DFT results

SiMe4 adsorbed on GaN(0001), with NH2 on three in four of the top Ga atoms and NH3 on the rest, coverage 0.95 per nm², intact by r2SCAN+rVV10 (remark: the slab has an unscreened polarization field) => E_def,surf 0.00 eV, adsorbate contribution to the deformation energy 0.01 eV, E_int between the deformed adsorbate and surface -0.36 eV, change in nonlocal dispersion energy on adsorption -0.26 eV
SiH3(NMe2) adsorbed on Pt(111), with a quarter layer of O in fcc hollows (2×2), coverage 0.94 per nm², intact by r2SCAN+rVV10 (remark: at best metastable, as a reacted form is lower in r2SCAN+rVV10) => E_def,surf 0.25 eV, adsorbate contribution to the deformation energy 0.32 eV, E_int between the deformed adsorbate and surface -1.79 eV, change in nonlocal dispersion energy on adsorption -0.60 eV